Relaxed structures from a DFT study of these cases:
- C on O's site with added H near the interface of amorphous Al2O3 on bixbyite In2O3(001)
- C on O's site near the interface of amorphous Al2O3 on bixbyite In2O3(001)

They can include metastable forms and reference structures, such as a clean host or a free molecule. Learned potentials proposed many of the starting structures, and made any amorphous part.

A periodic cell (Al44CIn48O137, charge +1, net moment 1 μB), relaxed in r2SCAN:
230
Lattice="10.1571 0 0 0 10.1571 0 0 0 26.5713" pbc="T T T"
O 6.52 4.053 0.098
O 1.968 4.541 0.249
O 3.883 9.468 0.329
In 2.675 7.77 0.931
In 0.211 9.835 1.047
In 7.88 2.701 1.101
In 0.088 4.968 1.057
In 7.6 7.756 1.127
In 5.288 0.573 1.232
In 2.705 2.801 1.207
In 5.337 5.434 1.227
O 9.311 1.244 2.07
O 1.196 6.444 2.12
O 6.307 9.099 2.113
O 4.204 4.033 2.205
O 4.001 6.79 2.308
O 1.716 9.168 2.386
O 3.656 1.341 2.518
O 8.741 4.139 2.463
O 6.784 6.337 2.503
O 9.069 8.662 2.451
O 6.503 1.746 2.604
O 1.367 3.639 2.654
In 7.821 0.123 3.296
In 2.652 5.247 3.283
In 0.473 7.762 3.622
In 5.513 7.756 3.637
In 4.909 2.675 3.732
In 9.972 2.677 3.652
In 2.656 0.154 3.954
In 7.783 5.222 4.032
O 3.994 8.72 4.712
O 8.733 1.268 4.844
O 1.338 1.698 4.793
O 6.433 3.676 4.804
O 9.101 6.806 4.779
O 6.787 9.189 4.827
O 3.644 4.137 4.874
O 1.721 6.348 4.858
O 4.092 1.333 5.246
O 9.195 4.026 5.241
O 6.313 6.436 5.216
O 1.236 9.105 5.177
In 0.139 0.488 6.182
In 2.673 2.697 6.181
In 7.76 2.687 6.194
In 5.21 4.891 6.199
In 0.148 5.583 6.187
In 2.661 7.773 6.17
In 7.755 7.777 6.172
In 5.218 9.958 6.162
O 6.323 1.349 7.158
O 1.251 4.043 7.175
O 4.089 6.428 7.163
O 9.178 9.116 7.16
O 1.691 1.276 7.526
O 6.783 4.112 7.543
O 8.724 6.351 7.538
O 3.632 9.191 7.473
O 9.081 1.72 7.616
O 4.009 3.666 7.625
O 1.337 6.81 7.628
O 6.417 8.739 7.585
In 7.73 0.16 8.374
In 2.674 5.227 8.385
In 0.452 2.719 8.697
In 5.55 2.69 8.726
In 4.898 7.746 8.671
In 9.937 7.773 8.719
In 2.67 0.147 9.021
In 7.755 5.232 9.065
O 3.975 1.73 9.807
O 6.428 6.802 9.833
O 6.761 1.262 9.945
O 9.087 3.665 9.867
O 3.657 6.305 9.947
O 1.31 8.739 9.871
O 8.696 9.204 9.915
O 1.689 4.148 9.962
O 1.175 1.383 10.24
O 4.135 9.079 10.161
O 6.334 4.045 10.297
O 9.198 6.437 10.325
In 2.636 2.666 11.24
In 2.735 7.795 11.184
In 0.084 10.037 11.199
In 5.137 0.472 11.261
In 7.734 2.704 11.266
In 0.119 4.897 11.279
In 5.253 5.584 11.273
In 7.745 7.776 11.273
O 4.122 3.943 12.202
O 6.326 9.12 12.213
O 2.21 9.709 12.216
O 9.151 1.383 12.362
O 1.252 6.557 12.374
C 3.114 0.589 12.508
O 8.711 4.132 12.635
O 6.778 6.379 12.623
O 9.248 8.766 12.614
O 6.33 1.795 12.653
O 1.333 3.705 12.707
O 4.017 6.866 12.669
In 7.704 0.111 13.391
In 2.707 5.29 13.374
In 9.959 2.792 13.904
In 4.998 2.851 13.89
In 0.357 7.655 13.937
In 5.46 7.785 13.965
In 7.826 5.329 14.158
In 2.541 0.279 14.56
O 3.712 4.208 14.81
O 8.838 6.998 14.929
O 6.954 9.007 14.882
O 6.703 3.589 15.114
O 4.104 9.017 15.13
O 0.909 9.233 15.135
O 8.597 1.159 15.182
O 0.976 1.648 15.236
O 5.661 1.301 15.258
O 9.331 4.231 15.326
O 6.021 6.128 15.264
O 2.107 6.363 15.29
Al 7.172 1.988 15.806
Al 7.963 8.137 15.978
Al 10.035 0.3 16.088
Al 4.729 0.133 16.182
Al 6.053 4.762 16.325
Al 3.081 4.88 16.324
O 3.264 1.137 16.46
O 1.579 3.938 16.515
Al 1.839 2.149 16.85
Al 10.152 4.759 16.77
Al 1.744 7.11 16.871
O 9.14 9.091 16.923
O 4.635 4.057 17.123
O 0.113 6.482 17.254
O 7.493 4.869 17.42
O 7.059 7.6 17.37
O 0.554 1.1 17.6
O 7.278 2.06 17.561
O 5.618 9.893 17.605
O 2.938 6.058 17.702
O 1.485 8.497 17.957
O 9.747 3.923 18.369
Al 7.597 6.322 18.425
Al 9.86 8.169 18.361
O 2.428 2.801 18.535
Al 7.994 3.435 18.464
Al 4.161 3.196 18.596
Al 5.866 8.301 18.598
Al 6.512 0.814 18.749
O 4.145 8.031 18.975
Al 0.735 0.727 19.33
Al 2.586 8.73 19.342
O 4.993 1.796 19.383
Al 1.079 3.607 19.43
O 6.177 6.573 19.381
Al 3.473 6.269 19.453
O 8.895 6.978 19.458
O 6.825 9.4 19.628
O 9.753 9.527 19.632
O 6.903 3.906 19.73
O 4.287 4.566 19.686
O 2.437 0.27 19.77
O 7.716 1.46 20.023
O 0.295 2.205 20.229
O 2.104 7.308 20.256
O 1.883 4.846 20.361
Al 5.952 5.31 20.618
Al 8.239 9.839 20.686
Al 3.939 1.012 20.789
Al 6.501 2.571 20.939
O 4.314 6.309 21.211
Al 8.578 6.799 21.272
Al 3.684 4.232 21.45
O 3.11 2.472 21.532
Al 9.295 2.285 21.636
Al 1.663 6.185 21.645
O 5.554 1.225 21.738
O 7.321 5.685 21.727
O 5.452 3.953 21.806
O 7.907 8.38 21.814
O 3.742 9.511 21.769
O 9.168 0.547 22.032
O 10.057 6.129 22.009
O 7.776 2.965 22.11
Al 4.006 7.746 22.218
O 0.176 3.412 22.553
O 2.556 4.681 22.774
O 2.4 7.374 22.841
O 1.487 0.981 22.938
Al 1.855 2.863 22.856
Al 6.938 4.239 23.102
Al 2.931 0.01 23.2
Al 0.012 0.074 23.411
Al 9.95 4.978 23.422
Al 6.955 8.299 23.36
Al 5.738 1.188 23.488
O 5.229 7.762 23.502
O 0.11 8.568 23.943
O 6.913 10.028 23.982
O 4.112 0.928 24.116
O 6.171 2.738 24.16
O 8.428 4.671 24.177
O 6.122 5.409 24.156
O 7.958 7.365 24.437
Al 1.755 7.712 24.534
O 1.702 3.132 24.628
O 0.859 5.885 24.56
O 2.492 9.361 24.648
O 9.504 1.061 24.782
Al 4.842 6.375 24.894
Al 2.358 4.878 25.127
Al 7.483 5.786 25.278
Al 7.936 0.36 25.377
O 4.143 4.604 25.36
O 3.142 6.817 25.416
Al 9.454 7.766 25.392
Al 0.484 2.252 25.577
Al 5.291 3.273 25.584
Al 3.235 0.477 25.746
O 6.031 6.752 26.283
O 0.885 8.075 26.31
O 8.618 9.15 26.298
O 4.235 2.011 26.423
O 1.602 1.167 26.528
O 6.945 1.189 26.503
O 9.601 3.232 26.545
O 8.798 6.341 26.542

A periodic cell (Al44CIn48O137, charge +3, net moment 1 μB), relaxed in r2SCAN:
230
Lattice="10.1571 0 0 0 10.1571 0 0 0 26.5713" pbc="T T T"
O 6.571 4.082 0.034
O 2.028 4.512 0.3
O 3.924 9.468 0.297
In 2.722 7.771 0.93
In 0.254 9.831 1.04
In 7.92 2.703 1.077
In 0.126 4.955 1.074
In 7.643 7.745 1.128
In 5.334 0.562 1.205
In 2.747 2.759 1.224
In 5.381 5.425 1.234
O 9.343 1.235 2.039
O 1.241 6.432 2.111
O 6.339 9.084 2.1
O 4.255 4.01 2.194
O 4.038 6.775 2.311
O 8.773 4.12 2.447
O 9.111 8.652 2.442
O 1.756 9.152 2.371
O 3.703 1.306 2.504
O 6.827 6.324 2.497
O 6.545 1.733 2.576
O 1.405 3.613 2.662
In 7.849 0.101 3.275
In 2.691 5.223 3.273
In 10.004 2.645 3.633
In 0.503 7.734 3.61
In 5.549 7.735 3.631
In 4.948 2.639 3.717
In 2.699 0.115 3.942
In 7.812 5.192 4.018
O 4.027 8.68 4.735
O 8.767 1.227 4.816
O 1.369 1.65 4.769
O 6.46 3.646 4.784
O 9.13 6.773 4.766
O 6.821 9.157 4.824
O 3.673 4.095 4.865
O 1.748 6.306 4.856
O 4.126 1.288 5.234
O 9.219 3.988 5.221
O 6.335 6.4 5.206
O 1.28 9.059 5.164
In 0.175 0.435 6.141
In 2.696 2.645 6.149
In 7.783 2.644 6.149
In 5.23 4.853 6.173
In 0.169 5.545 6.162
In 2.686 7.727 6.163
In 7.777 7.727 6.156
In 5.239 9.907 6.154
O 6.347 1.298 7.13
O 1.267 3.998 7.149
O 9.23 9.052 7.149
O 4.105 6.372 7.16
O 1.731 1.215 7.509
O 6.79 4.057 7.517
O 8.748 6.301 7.53
O 3.657 9.125 7.539
O 9.105 1.666 7.556
O 4.012 3.592 7.627
O 1.367 6.779 7.646
O 6.43 8.686 7.592
In 7.788 0.097 8.287
In 2.684 5.164 8.344
In 0.453 2.657 8.634
In 5.566 2.633 8.667
In 4.894 7.691 8.675
In 9.961 7.704 8.721
In 2.641 0.068 9.039
In 7.755 5.17 9.025
O 9.076 3.589 9.829
O 6.404 6.716 9.814
O 6.859 1.217 9.859
O 4.04 1.61 9.882
O 1.696 4.074 9.936
O 3.669 6.215 9.934
O 8.689 9.134 9.894
O 1.313 8.658 10.031
O 1.138 1.296 10.176
O 6.304 3.958 10.279
O 9.2 6.366 10.324
O 4.064 9.015 10.312
In 5.346 0.363 11.061
In 2.612 2.608 11.164
In 7.712 2.65 11.236
In 0.106 4.775 11.23
In 2.708 7.584 11.207
In 7.733 7.691 11.198
In 0.021 10 11.178
In 5.212 5.465 11.254
O 6.318 9.025 12.177
O 4.074 3.866 12.284
O 9.092 1.297 12.362
O 1.255 6.311 12.38
C 2.669 0.849 12.643
O 6.243 1.679 12.592
O 8.704 4.025 12.6
O 6.754 6.294 12.558
O 9.203 8.707 12.634
O 1.285 3.526 12.717
O 1.876 9.978 12.735
O 3.941 6.714 12.753
In 7.633 0.069 13.38
In 2.659 5.051 13.464
O 3.387 1.037 13.679
In 0.135 7.379 13.765
In 9.94 2.632 13.867
In 4.843 2.701 13.923
In 5.536 7.667 13.858
In 7.727 5.162 14.043
O 7.075 8.873 14.824
O 6.519 3.628 15.037
O 3.407 3.93 15.041
O 8.843 6.661 15.039
In 2.413 9.587 14.952
O 4.324 8.827 15.106
O 8.523 1.195 15.159
O 6.094 6.176 15.25
O 0.978 1.173 15.328
O 5.679 1.252 15.28
O 1.486 7.798 15.277
O 9.124 3.845 15.366
Al 7.131 2.108 15.729
O 1.283 5.179 16.039
Al 8.031 8.001 15.959
Al 4.894 10.12 16.151
Al 9.725 0.534 16.308
Al 6.106 4.857 16.322
O 3.264 0.6 16.587
Al 9.722 4.924 16.626
Al 2.931 4.505 16.689
O 9.239 9.091 16.78
Al 1.936 1.658 16.868
Al 1.479 6.866 16.857
O 4.784 4.112 17.179
O 7.603 4.878 17.38
O 9.85 6.572 17.421
O 7.207 7.63 17.434
O 7.222 2.073 17.47
O 5.775 9.821 17.595
O 0.486 1.088 17.742
O 2.896 6.031 17.664
O 2.197 3.178 17.758
O 1.441 8.356 17.971
O 9.683 3.909 18.245
Al 7.819 6.336 18.438
Al 9.848 8.183 18.408
Al 8.021 3.275 18.521
Al 5.95 8.258 18.637
Al 6.576 0.799 18.712
Al 5.03 3.431 18.741
O 4.207 8.002 18.916
Al 1.044 3.701 19.168
Al 2.645 8.711 19.238
O 5.048 1.748 19.341
Al 3.324 6.199 19.434
O 6.321 6.547 19.36
Al 0.746 0.719 19.464
O 6.623 3.868 19.524
O 8.936 7.072 19.631
O 2.48 0.286 19.67
O 4.123 4.517 19.71
O 6.887 9.472 19.697
O 9.749 9.544 19.652
O 7.827 1.723 19.804
O 1.719 5.019 20.061
O 0.434 2.306 20.179
O 2.193 7.393 20.319
Al 5.955 5.483 20.713
Al 4.021 0.974 20.755
Al 8.303 9.704 20.764
Al 6.559 2.579 20.94
O 4.399 6.353 21.17
Al 8.645 6.79 21.38
O 3.19 2.401 21.529
Al 3.788 4.112 21.453
Al 9.382 2.335 21.582
Al 1.674 6.162 21.605
O 5.671 1.213 21.702
O 7.39 5.647 21.721
O 3.779 9.536 21.738
O 5.526 3.965 21.766
O 7.934 8.354 21.902
O 9.196 0.586 21.964
O 7.86 3.042 22.002
O 10.106 6.105 22.075
Al 4.005 7.757 22.187
O 2.519 4.66 22.518
O 0.205 3.397 22.573
Al 1.882 2.859 22.818
O 2.437 7.329 22.85
O 1.5 0.982 22.885
Al 7.021 4.24 23.114
Al 2.96 0.035 23.169
Al 0.032 0.083 23.396
Al 6.954 8.29 23.431
Al 5.786 1.177 23.476
Al 10.021 4.949 23.475
O 5.232 7.765 23.491
O 0.131 8.574 23.921
O 6.952 10.03 23.988
O 4.149 0.951 24.074
O 6.232 2.744 24.104
O 6.173 5.42 24.125
O 8.477 4.656 24.191
O 7.985 7.346 24.461
Al 1.8 7.712 24.532
O 1.756 3.171 24.589
O 0.937 5.86 24.583
O 2.533 9.37 24.608
O 9.539 1.081 24.75
Al 4.875 6.368 24.876
Al 2.396 4.899 25.219
O 4.168 4.588 25.25
Al 7.508 5.752 25.314
Al 7.986 0.373 25.377
O 3.181 6.81 25.447
Al 9.484 7.774 25.394
Al 5.331 3.272 25.541
Al 0.539 2.268 25.553
Al 3.277 0.481 25.723
O 6.053 6.736 26.275
O 0.927 8.082 26.285
O 8.655 9.162 26.294
O 4.28 2.016 26.394
O 1.649 1.173 26.493
O 6.972 1.217 26.466
O 9.652 3.242 26.522
O 8.842 6.336 26.55

A periodic cell (Al44CIn48O137, charge +2), relaxed in r2SCAN:
230
Lattice="10.1571 0 0 0 10.1571 0 0 0 26.5713" pbc="T T T"
O 6.538 4.076 0.09
O 1.984 4.559 0.268
O 3.893 9.479 0.332
In 2.683 7.785 0.933
In 0.219 9.848 1.047
In 7.894 2.718 1.093
In 0.097 4.986 1.054
In 7.606 7.773 1.126
In 5.299 0.59 1.229
In 2.714 2.812 1.21
In 5.342 5.449 1.226
O 9.321 1.262 2.07
O 1.202 6.46 2.125
O 6.316 9.118 2.115
O 4.213 4.051 2.209
O 4.007 6.809 2.316
O 1.725 9.185 2.389
O 3.669 1.358 2.52
O 8.752 4.158 2.457
O 6.787 6.358 2.501
O 9.075 8.682 2.45
O 6.513 1.767 2.601
O 1.382 3.652 2.663
In 7.83 0.145 3.29
In 2.657 5.268 3.282
In 9.979 2.699 3.644
In 0.482 7.786 3.616
In 5.515 7.781 3.632
In 4.92 2.696 3.727
In 2.661 0.18 3.948
In 7.792 5.248 4.018
O 4.004 8.752 4.727
O 8.74 1.292 4.841
O 1.347 1.725 4.8
O 6.437 3.708 4.797
O 9.106 6.835 4.775
O 6.791 9.221 4.83
O 3.653 4.164 4.883
O 1.732 6.378 4.862
O 9.201 4.057 5.234
O 6.319 6.466 5.211
O 1.246 9.135 5.178
O 4.095 1.363 5.251
In 0.154 0.521 6.172
In 2.68 2.725 6.177
In 7.767 2.722 6.171
In 5.215 4.926 6.185
In 0.151 5.619 6.17
In 2.666 7.814 6.166
In 7.755 7.804 6.158
In 5.219 9.988 6.157
O 6.322 1.388 7.149
O 9.191 9.145 7.148
O 1.258 4.083 7.159
O 4.098 6.468 7.155
O 6.788 4.153 7.53
O 8.728 6.387 7.534
O 3.634 9.227 7.515
O 1.703 1.315 7.551
O 9.095 1.76 7.597
O 1.337 6.863 7.627
O 6.415 8.774 7.587
O 4.004 3.691 7.651
In 7.752 0.192 8.313
In 2.675 5.285 8.346
In 5.572 2.745 8.705
In 0.446 2.773 8.676
In 4.888 7.795 8.678
In 9.932 7.804 8.712
In 2.66 0.186 9.056
In 7.755 5.273 9.053
O 6.419 6.844 9.834
O 6.842 1.333 9.888
O 4.025 1.743 9.895
O 9.092 3.711 9.864
O 1.658 4.253 9.928
O 3.653 6.362 9.924
O 1.289 8.785 9.91
O 8.669 9.238 9.892
O 4.105 9.13 10.241
O 1.198 1.465 10.263
O 6.336 4.084 10.292
O 9.187 6.479 10.324
In 5.31 0.484 11.117
In 2.651 2.834 11.145
In 0.016 10.113 11.145
In 2.683 7.767 11.184
In 7.747 2.771 11.27
In 0.107 4.947 11.297
In 5.241 5.633 11.258
In 7.743 7.79 11.276
O 4.101 4.047 12.156
O 6.302 9.139 12.197
O 2.159 9.838 12.156
O 9.142 1.413 12.381
O 1.224 6.55 12.387
O 6.329 1.786 12.601
O 8.726 4.15 12.633
O 6.758 6.392 12.632
O 9.21 8.832 12.589
O 3.514 1.306 12.713
O 1.344 3.682 12.704
O 3.977 6.91 12.679
C 2.728 0.341 13.084
In 7.674 0.131 13.381
In 2.693 5.311 13.42
In 4.896 2.787 13.8
In 9.995 2.757 13.898
In 0.366 7.808 13.944
In 5.469 7.732 13.973
In 7.819 5.3 14.157
O 3.688 4.118 14.791
O 8.855 6.986 14.85
O 6.947 9.001 14.859
In 2.152 9.615 15.02
O 6.606 3.587 15.073
O 8.394 1.221 15.201
O 4.135 8.815 15.243
O 5.476 1.294 15.264
O 0.793 1.355 15.292
O 9.289 4.143 15.313
O 6.073 6.147 15.311
O 2.224 6.191 15.403
Al 6.961 2.011 15.807
Al 7.974 8.097 15.912
Al 4.653 0.05 16.18
Al 9.656 0.598 16.312
Al 3.047 4.739 16.325
Al 6.023 4.744 16.322
O 1.525 3.762 16.427
O 3.061 0.811 16.503
Al 10.12 4.647 16.754
O 9.236 9.092 16.769
Al 1.789 2.008 16.863
Al 1.723 6.904 16.947
O 4.624 3.988 17.122
O 0.05 6.384 17.212
O 7.481 4.822 17.409
O 7.187 7.63 17.393
O 7.233 2.023 17.55
O 5.611 9.855 17.579
O 0.404 1.183 17.727
O 2.838 5.839 17.803
O 1.473 8.402 17.889
Al 9.839 8.147 18.328
O 9.729 3.873 18.373
Al 7.641 6.284 18.408
O 2.417 2.763 18.509
Al 7.968 3.386 18.472
Al 4.145 3.172 18.622
Al 5.862 8.251 18.579
Al 6.453 0.778 18.756
O 4.121 7.947 18.897
O 6.198 6.536 19.333
Al 2.584 8.686 19.29
Al 0.697 0.715 19.427
O 4.944 1.738 19.363
Al 1.081 3.59 19.43
Al 3.406 6.186 19.494
O 8.928 6.949 19.454
O 6.771 9.372 19.642
O 9.704 9.504 19.587
O 6.885 3.876 19.73
O 4.293 4.52 19.721
O 2.398 0.218 19.755
O 7.689 1.434 19.992
O 0.312 2.217 20.291
O 1.88 4.85 20.346
O 2.087 7.306 20.257
Al 5.958 5.303 20.605
Al 8.202 9.828 20.683
Al 3.946 0.986 20.798
Al 6.531 2.56 20.958
O 4.325 6.308 21.197
Al 8.592 6.792 21.272
O 3.123 2.45 21.54
Al 3.726 4.195 21.486
O 5.569 1.222 21.737
Al 9.336 2.289 21.705
O 7.332 5.677 21.707
Al 1.665 6.174 21.66
O 5.482 3.946 21.825
O 7.91 8.371 21.81
O 3.747 9.51 21.765
O 9.184 0.532 22.012
O 10.063 6.12 22.023
O 7.803 2.959 22.117
Al 4.015 7.741 22.214
O 0.198 3.416 22.612
O 2.575 4.67 22.765
O 2.412 7.366 22.844
O 1.49 0.977 22.936
Al 1.879 2.861 22.88
Al 6.949 4.243 23.108
Al 2.936 0.006 23.202
Al 0.019 0.061 23.41
Al 9.955 4.988 23.448
Al 6.962 8.299 23.363
Al 5.744 1.188 23.493
O 5.235 7.768 23.498
O 0.12 8.558 23.942
O 6.924 10.033 23.979
O 4.115 0.931 24.113
O 6.18 2.741 24.16
O 8.428 4.676 24.186
O 6.129 5.421 24.151
O 7.965 7.369 24.441
Al 1.765 7.711 24.54
O 0.881 5.879 24.57
O 1.746 3.125 24.652
O 2.497 9.363 24.652
O 9.514 1.067 24.769
Al 4.851 6.385 24.895
Al 2.376 4.883 25.151
Al 7.483 5.789 25.289
Al 7.945 0.372 25.374
O 4.159 4.613 25.369
O 3.152 6.824 25.423
Al 9.458 7.776 25.398
Al 0.499 2.254 25.577
Al 5.306 3.28 25.588
Al 3.24 0.485 25.748
O 6.038 6.765 26.284
O 0.891 8.081 26.313
O 8.626 9.165 26.298
O 4.244 2.02 26.424
O 1.608 1.168 26.534
O 6.954 1.206 26.498
O 9.62 3.243 26.539
O 8.804 6.352 26.547

A periodic cell (Al44CIn48O137, charge +3, net moment 1 μB), relaxed in r2SCAN:
230
Lattice="10.1571 0 0 0 10.1571 0 0 0 26.5713" pbc="T T T"
O 6.543 4.078 0.089
O 1.99 4.568 0.276
O 3.894 9.482 0.328
In 2.687 7.788 0.929
In 0.097 4.992 1.048
In 0.223 9.851 1.043
In 7.898 2.721 1.089
In 7.606 7.776 1.121
In 5.303 0.59 1.223
In 2.717 2.813 1.206
In 5.342 5.449 1.219
O 9.325 1.264 2.071
O 1.203 6.46 2.127
O 6.317 9.12 2.116
O 4.216 4.053 2.211
O 4.008 6.811 2.315
O 9.077 8.683 2.449
O 1.726 9.186 2.391
O 3.673 1.358 2.52
O 8.759 4.158 2.456
O 6.788 6.359 2.498
O 6.517 1.767 2.6
O 1.392 3.646 2.668
In 7.832 0.146 3.283
In 2.659 5.267 3.275
In 9.983 2.697 3.636
In 0.483 7.787 3.61
In 5.516 7.78 3.624
In 4.923 2.694 3.72
In 2.664 0.179 3.942
In 7.795 5.247 4.008
O 4.01 8.751 4.735
O 8.743 1.287 4.844
O 1.347 1.722 4.808
O 6.439 3.706 4.796
O 9.11 6.834 4.776
O 6.796 9.221 4.833
O 3.655 4.163 4.889
O 1.736 6.374 4.866
O 9.202 4.054 5.233
O 6.322 6.465 5.21
O 1.252 9.133 5.182
O 4.096 1.36 5.254
In 7.758 7.799 6.148
In 5.223 9.985 6.147
In 0.156 0.517 6.163
In 2.682 2.722 6.168
In 7.77 2.719 6.16
In 5.219 4.923 6.173
In 0.154 5.616 6.158
In 2.67 7.812 6.159
O 6.322 1.385 7.15
O 1.257 4.079 7.159
O 4.103 6.461 7.153
O 9.199 9.14 7.151
O 6.787 4.147 7.53
O 8.735 6.385 7.536
O 3.641 9.22 7.538
O 1.703 1.315 7.575
O 9.098 1.756 7.599
O 1.347 6.869 7.638
O 6.417 8.769 7.59
O 3.999 3.674 7.665
In 7.757 0.186 8.289
In 2.675 5.278 8.322
In 5.575 2.74 8.696
In 0.449 2.767 8.671
In 4.891 7.786 8.67
In 9.936 7.799 8.705
In 7.758 5.267 9.038
In 2.664 0.181 9.06
O 6.419 6.84 9.837
O 6.861 1.33 9.877
O 9.096 3.7 9.865
O 1.651 4.262 9.923
O 3.663 6.337 9.913
O 8.655 9.226 9.888
O 4.036 1.731 9.952
O 1.284 8.79 9.957
O 1.229 1.447 10.313
O 6.338 4.077 10.29
O 9.193 6.474 10.327
O 4.077 9.125 10.286
In 5.361 0.453 11.081
In 2.655 2.869 11.127
In 10.128 10.122 11.123
In 5.248 5.623 11.249
In 2.676 7.71 11.159
In 7.742 2.771 11.264
In 0.096 4.934 11.293
In 7.753 7.772 11.272
O 4.107 4.035 12.165
O 6.32 9.122 12.196
O 9.123 1.412 12.377
O 1.22 6.546 12.401
O 2.065 9.728 12.367
O 6.3 1.773 12.589
O 8.72 4.144 12.634
O 6.758 6.382 12.634
O 9.22 8.836 12.601
O 1.345 3.681 12.7
O 3.974 6.888 12.67
O 3.425 1.29 12.85
C 2.701 0.321 13.113
In 7.667 0.132 13.389
In 2.687 5.307 13.433
In 4.943 2.846 13.805
In 9.995 2.752 13.893
In 5.477 7.725 13.943
In 0.347 7.781 13.935
In 7.821 5.299 14.16
O 3.675 4.112 14.793
O 8.838 6.994 14.85
O 6.924 9.012 14.866
O 6.612 3.622 15.074
O 4.113 8.923 15.099
O 8.395 1.246 15.184
O 0.809 1.314 15.265
O 5.482 1.343 15.258
O 9.284 4.132 15.305
O 6.061 6.169 15.321
In 2.072 9.479 15.274
O 2.232 6.211 15.417
Al 6.973 2.045 15.807
Al 7.959 8.105 15.914
Al 4.671 0.08 16.141
Al 9.64 0.618 16.307
Al 3.047 4.728 16.334
Al 6.033 4.772 16.347
O 1.512 3.757 16.404
O 3.056 0.791 16.513
O 9.235 9.105 16.748
Al 10.092 4.623 16.762
Al 1.793 2.015 16.866
Al 1.693 6.849 16.982
O 4.631 3.994 17.121
O 0.021 6.363 17.211
O 7.5 4.817 17.414
O 7.206 7.63 17.402
O 7.239 2.022 17.539
O 5.611 9.846 17.543
O 0.406 1.188 17.712
O 2.819 5.802 17.818
O 1.473 8.402 17.843
Al 9.818 8.163 18.328
O 9.73 3.856 18.379
Al 7.654 6.278 18.42
O 2.418 2.775 18.493
Al 7.971 3.362 18.501
Al 4.15 3.178 18.627
Al 5.861 8.245 18.576
Al 6.441 0.779 18.74
O 4.112 7.939 18.861
O 4.932 1.727 19.341
O 6.198 6.537 19.323
Al 2.586 8.687 19.275
Al 0.693 0.724 19.426
Al 1.088 3.595 19.439
Al 3.392 6.176 19.505
O 8.935 6.96 19.458
O 6.76 9.383 19.63
O 9.695 9.518 19.567
O 2.391 0.217 19.731
O 6.871 3.885 19.726
O 4.293 4.521 19.728
O 7.685 1.453 19.964
O 2.069 7.312 20.232
O 0.317 2.221 20.291
O 1.883 4.862 20.342
Al 5.956 5.316 20.61
Al 8.193 9.839 20.679
Al 3.954 0.988 20.796
Al 6.539 2.571 20.961
O 4.324 6.327 21.185
Al 8.597 6.803 21.281
O 3.126 2.451 21.531
Al 3.735 4.19 21.494
O 5.578 1.229 21.727
Al 9.352 2.298 21.719
O 7.335 5.687 21.701
Al 1.665 6.183 21.661
O 5.489 3.954 21.829
O 7.905 8.384 21.802
O 3.745 9.518 21.753
O 9.185 0.538 22
O 10.066 6.127 22.025
O 7.815 2.969 22.11
Al 4.021 7.751 22.217
O 0.211 3.428 22.613
O 2.585 4.674 22.762
O 2.413 7.377 22.832
O 1.488 0.985 22.929
Al 1.888 2.867 22.887
Al 6.955 4.246 23.113
Al 2.934 0.013 23.195
Al 0.018 0.064 23.406
Al 6.964 8.308 23.364
Al 5.746 1.194 23.489
Al 9.96 4.996 23.453
O 5.238 7.776 23.497
O 0.122 8.562 23.937
O 6.927 10.04 23.973
O 4.114 0.941 24.101
O 6.133 5.428 24.148
O 6.185 2.746 24.155
O 8.433 4.68 24.185
O 7.971 7.374 24.435
Al 1.768 7.716 24.536
O 0.89 5.886 24.568
O 2.502 9.367 24.643
O 1.754 3.132 24.656
O 9.515 1.075 24.761
Al 4.857 6.39 24.895
Al 2.384 4.893 25.159
Al 7.487 5.796 25.287
Al 7.947 0.379 25.371
O 4.167 4.619 25.377
O 3.156 6.827 25.416
Al 9.461 7.783 25.396
Al 0.502 2.257 25.575
Al 5.312 3.281 25.587
Al 3.243 0.487 25.744
O 6.043 6.771 26.282
O 0.896 8.086 26.31
O 8.629 9.171 26.295
O 4.247 2.021 26.42
O 1.611 1.169 26.532
O 6.956 1.211 26.495
O 9.625 3.247 26.539
O 8.809 6.358 26.543
